Simulation summary

With HSE12s, we obtain for the (001) surface of Ag4SiO4 in P42/n (7.0 Å film) an EA of 5.67 eV.
With rev-vdW-DF2, we obtain for the point defect Se_Sn[0] (next to 4 Se and 2 Te) in Sn₃TeSe₃ in #11 (28-atom cell, from the pure elements) (remark: doubtful: it includes the strain energy of another functional's geometry) an energy of formation of 1.09 eV.
Calculations on the point defect V_In[0] in In₂GaAl₃Sb₆ in #25 (48-atom cell) with DD-r2SCANH yield a theoretical largest eigenvalue gap in the neighborhood of the Fermi level of 0.747 eV and a maximum local spin moment of 0.245 Bohr magnetons.
With PET-OMat-S (machine-learned potential), we obtain for Re₆Fe₆AlGa₃ in #42 a K0 of 195 GPa.
With DFT-HSE06, we obtain for Ta₂SnO₆ in #12 a lattice parameter a of 10.02 Å, a unit-cell edge length b of 3.851 Å, a c-axis lattice parameter of 7.521 Å, a density of 7.292 g/cm³, a ⟨dNN⟩ of 1.947 Å and a cell angle beta (conventional cell) of 115.2 °.
Calculations on the point defect Cl_C in AgBC₄N₄ in #215 (1 in 12) with DFT-r2SCAN yield a mean dopant–nearest-neighbour distance of 1.623 Å and a ΔV/V (per-atom volumes) of -0.739 %.
Calculations on SnPb₆GeSe₈ in #8 with r2SCAN+rVV10 yield an electron effective mass m* of 0.24 m0.
With r2SCAN+D3(BJ)-ATM, we obtain for the point defect Ir_Al (next to 1 N) in Al₆C₃N₂ in #166 (1 in 24) a substitution energy E_sub of 4.33 eV.
Calculations on the point defect Si_Ge in SrCuPtGe₂ in #119 (1 in 10) with optB88-vdW yield a mean density of states in a window of roughly ±0.4 eV centred on EF of 0.455 states/eV per atom.
Calculations on Fe substituting for Te in hexagonal GaTe in P63/mmc (1 in 16) with DD-PBE0 (remark: doubtful: the moment doesn't fit the electron count, so bands are partly filled on this k-mesh) yield a net spin magnetic moment per cell of 3.5 Bohr magnetons and a maximum local spin moment of 3.208 Bohr magnetons.
With mTASK, we obtain for the point defect V_F[0] in Cs₂NaAlF₆ in #225 (40-atom cell) a net spin magnetic moment per cell of 0.994 Bohr magnetons and a maximum local spin moment of 0.095 Bohr magnetons.
With HSEsol, we obtain for the (110) surface of Au5Zn2Ga2 in C2/m (7.8 Å film) (remark: doubtful: it includes the strain energy of another functional's geometry) a specific surface energy of 0.70 J/m².
Calculations on a (101̄0)-oriented Ba₃Se₂Po surface in #164 (16.4 Å film) with HISS+SOC yield a valence band maximum below the vacuum level of 4.28 eV.
With MGGAC, we obtain for Hf₈Al₂C₃N₃ in #164 a mean density of states in a window of roughly ±0.4 eV centred on EF of 0.241 states/eV per atom.
Calculations on the point defect Ni_Mg in zincblende MgSe (1 in 27) with rev-vdW-DF2 (remark: doubtful: it includes the strain energy of another functional's geometry) yield a substitution energy E_sub of 3.40 eV.
Calculations on Cd₃Zn₃Te₃SSe₂ in #8 with PET-OMat-S (machine-learned potential) yield an isotropic shear modulus μ (Hill approximation) of 18.57 GPa, an isotropic Young's modulus in the Voigt–Reuss–Hill (VRH) scheme of 48.72 GPa, a highest zone-center phonon frequency of the computed cell of 248.9 1/cm, an E_mix (ref. Cd₃Zn₃S₄Se₂ and Cd₃Zn₃Te₄Se₂, both Cm) of 19.00 meV atom⁻¹, a VRH Poisson's ratio of 0.312 and a vL (polycrystal) of 3.578 km/s.
Calculations on the point defect V_Sn[0] in Ca₃SnF₂ in #63 (24-atom cell) with r2SCAN+D3(BJ) yield a net spin magnetic moment per cell of 2 Bohr magnetons and a maximum local spin moment of 0.042 Bohr magnetons.
With WC, we obtain for the point defect Sb_Ga[0] (site 1 of 2) in GaAlSb₂ in #21 (24-atom cell, from the pure elements) (remark: doubtful: it includes the strain energy of another functional's geometry) an energy of formation of 1.81 eV.
Calculations on Mn substituting for Sn in Sn6SiO8 in F-43m (8.33% Mn) with r2SCAN+rVV10 yield a net spin magnetic moment per cell of 5 Bohr magnetons and a maximum local spin moment of 3.935 Bohr magnetons.
Calculations on FeCo₂Ni₄ in #160 with r2SCAN+rVV10 yield a mean density of states in a window of roughly ±0.4 eV centred on EF of 0.939 states/eV per atom, a near-EF spin polarization of -70.95 % and a maximum local spin moment of 2.881 Bohr magnetons.
With r2SCAN+rVV10, we obtain for a (111)-oriented L12-ordered AgCu₃ surface (4.3 Å film) a theoretical Eg of 0.00 eV.
Calculations on a (100)-oriented KCdAs surface in #129 (9.0 Å film) with PET-OMat-S (machine-learned potential) yield a specific surface energy of 0.33 J/m².
Calculations on a (110)-oriented WMn₂Al surface in #225 (8.3 Å film) with DFT-r2SCAN yield a magnetic moment of 0.75 Bohr magnetons per atom.
With DFT-HSE06, we obtain for the point defect V_Co[0] (site 2 of 3) in Ru₂RhCo₃Al₆ in #6 (36-atom cell) a mean density of states in a window of roughly ±0.4 eV centred on EF of 0.190 states/eV per atom.
With DFT-HSE06, we obtain for a (100)-oriented Sn₂Ge₃SeTe₄ surface in #44 (8.4 Å film) (remark: doubtful) a theoretical Eg of 0.73 eV.
With DFT-PBEsol, we obtain for Sb substituting for S (site 5 of 5) in Sr2B2S5 in P1 (1 in 20) a substitution energy E_sub of 3.40 eV.
With rVV10, we obtain for a sheet of GeP in #166 (1 layer) a cleaving energy of 0.39 J/m².
With BLYP, we obtain for the point defect V_N[0] (next to 3 Mg and 3 Mo) in MgZnMo₂N₄ in #164 (32-atom cell) (remark: doubtful) a net spin magnetic moment per cell of 0.441 Bohr magnetons and a maximum local spin moment of 0.135 Bohr magnetons.
Calculations on the (100) surface of Pd8SnAs2 in P-1 (8.9 Å film) with DFT-PBEsol yield a specific surface energy of 1.31 J/m².
With DFT-PBEsol, we obtain for Y4BiTe2S in Imma (remark: doubtful: the cell and its end members may not have kept one structure) an E_mix (ref. Y₄BiTe₃ and Y₄BiS₃, both Cmmm) of 87.30 meV atom⁻¹.
With PET-MAD-S 1.6 (machine-learned potential), we obtain for Sc₃IrGa₅ in #189 (remark: without LO-TO splitting) a highest-frequency Γ mode without LO–TO splitting of 233 1/cm.
Calculations on the point defect Pt_Si[0] (site 1 of 3) in La₂Pt₃AuSi₄ in #115 (30-atom cell, from the pure elements) with DFT-r2SCAN yield an energy of formation of 1.24 eV.